{"compound": "individual Co adatom at the Ti(0001) B-step with triangular microfacets", "method": "RPBE", "step attachment energy at the ascending step edge, relative to the terrace (negative if bound to the step) [eV]": -0.447}
{"compound": "V2AlC", "space_group": "P63/mmc, no. 194", "system": "MAX-phase structure under uniaxial tensile stress along [10-10], lateral and shear stresses relaxed to zero", "method": "DFT-r2SCAN", "elastic strain energy per atom under a tensile strain of 15% [meV/atom]": 186.0, "elastic strain energy per atom under a tensile strain of 17.5% [meV/atom]": 235.6, "elastic strain energy per atom under a tensile strain of 20% [meV/atom]": 286.8, "elastic strain energy per atom under a tensile strain of 22.5% [meV/atom]": 339.1, "elastic strain energy per atom under a tensile strain of 25% [meV/atom]": 391.8, "elastic strain energy per atom under a tensile strain of 27.5% [meV/atom]": 444.5}